First-principles data

Compound	Space group	Method	Magnitude of the Nb spin magnetic moment with spin-orbit coupling [μB]	Magnitude of the V spin magnetic moment with spin-orbit coupling [μB]	Spin contribution to the total magnetic moment with SOC [μB per formula unit]
TaNbVRu	F-43m	r2SCAN	0.16	0.90	0.76